Calculated properties

Crystal; System; Functional; Remark; C 1s binding energy shift vs. gaseous COF2 (reference C bonded to O and 2 F) [eV]
α-cristobalite SiO2(101) surface with 4.9 single silanol groups per nm²; "C atom (in CF2O; bonded to 2 F and O, and to O of the surface) of reacted COF2 (turned into CHF2O2 (with OH from the slab, on Si)), adsorbate coverage of 0.61 per nm²"; HSE06 ΔSCF on r²SCAN+rVV10 geometries; "not checked against measurements; other products may be lower"; -1.00